Computed values

rhombohedral In$_5$Ga$_2$As$_2$Sb$_5$ (R3m) by PET-OMat-S (machine-learned potential) => mean atomic volume 32.7 Å³/atom
rhombohedral In$_3$O (R$\bar{3}$c) by PBEsol => mean atomic volume 20.0 Å³/atom